Crystal & Symmetry & Functional & Result \\
\hline
orthorhombic Ge₃OsRu & Pnc2 & hybrid DFT (HSE06) & computed minimum direct energy gap 1.14 eV; computed E_g^SOC 1.11 eV \\
trigonal GeO₆PbTe & P312 & hybrid DFT (HSE06) & computed minimum direct energy gap 3.87 eV \\
triclinic ordered In₀.₅Ga₀.₅S & P1̄ & hybrid DFT (HSE06) & computed minimum direct energy gap 2.73 eV \\
Zr3SnO8 & I-42m & DFT (r2SCAN) & computed minimum direct energy gap 4.53 eV \\